ScGaIn₂N₄ [I4̄], under biaxial strain of +2.4% in the (100) plane by GGA-PBEsol (remark: doubtful) → harmonic mean of the directional hole effective masses 1.671 m_e
CdSnO₂ [P4mm], external pressure of 4 GPa by PBE+D3(BJ) (remark: doubtful: the gap is so narrow that the bands may be inverted) → harmonic mean of the directional hole effective masses 0.534 m_e
TiZrSr₂O₆ [P4/mcc], under biaxial strain of +3% in the (001) plane by GLLB-SC (remark: doubtful) → harmonic mean of the directional hole effective masses 2.304 m_e
AlB₂N₃ [Cmc2₁], external pressure of 16 GPa by GGA-PBE (remark: doubtful) → harmonic mean of the directional hole effective masses 1.163 m_e
LiKH₂S₂ [P4̄m2], external pressure of 4 GPa by GGA-PBEsol (remark: doubtful) → harmonic mean of the directional hole effective masses 1.030 m_e
HfAl₂SrO₆ [P4/mmm] by GGA-PBE → harmonic mean of the directional hole effective masses 0.848 m_e
TiZrHf₂S₈ [I4̄] by r²SCAN → harmonic mean of the directional hole effective masses 0.556 m_e
ordered CdS₀.₅Se₀.₅ [P3m1], under biaxial strain of +0.8% in the (101̄0) plane by GGA-PBE → harmonic mean of the directional hole effective masses 0.277 m_e, elastic strain energy 0.572 meV atom⁻¹, average in-plane stress (tensile positive) 0.559 GPa